First-principles data

With r2SCAN + T-matrix, we obtain for Al_i in cubic indium(III) arsenide (F-43m) (defect charge of +3) (remark: not checked against measurements; the defect's scattering is probably a little low; a charged defect's resonance can depend on the cell's size; the host's gap nearly or wholly closes in this functional) a ν_res, lowest resonant scattering frequency of phonons, sharp or broad, from phase shifts of 2.3 THz.
With TASK, we obtain for Ga on As's site near the interface of Al2O3 on cation-terminated In0.5Ga0.5As(001) (2.6 Å into the In0.5Ga0.5As from interface 1, the upper cation-terminated (001) face of In0.5Ga0.5As against Al2O3, at a site bonded to 2 Ga + 2 In) (remark: one site in one model; one charge is only metastable; includes a wider rearrangement of the stack; not converged with the cell's size; its depth differs with its charge; the same calculation in HSE06 missed its lab check) a thermodynamic charge-state transition energy (+1/0) from the valence band top of In0.5Ga0.5As of -0.24 eV.
With r2SCAN meta-GGA, we obtain for the Si_Hf–In_Hf pair in m-hafnium dioxide (defect charge of -1) (remark: such values missed their lab check, which had only other elements) a ΔEB(Hf 4f) w.r.t. perfect bulk (initial-state approx., 1 atom, 3.7 Å from defect center) of -0.48 eV, a ΔEB(Hf 4f) w.r.t. perfect bulk (initial-state approx., 1 atom, 4.3 Å from defect center) of -0.40 eV, a ΔEB(Hf 4f) w.r.t. perfect bulk (initial-state approx., 1 atom, 4.5 Å from defect center) of -0.24 eV and a ΔEB(Hf 4f) w.r.t. perfect bulk (initial-state approx., 1 atom, 4.9 Å from defect center) of -0.52 eV.
With r2SCAN meta-GGA, we obtain for N_Si + H near the Si4O5N2/Si(001) interface (distance from interface 1 into the Si: 3.9 Å) (remark: one site in one model; not checked against measurements) a dissociation energy for release of a free H atom, defect charge q = 0 in both initial and final states of 3.19 eV, a dissociation energy to release a free H atom with the Fermi level at the VBM of Si (positive if bound) of 3.19 eV, a H binding energy with respect to the isolated atom, Fermi energy at the centre of the Si band gap (positive if binding is favourable) of 3.19 eV and a binding energy relative to an isolated H atom with the Fermi level at the Si conduction band minimum (positive = bound) of 3.11 eV.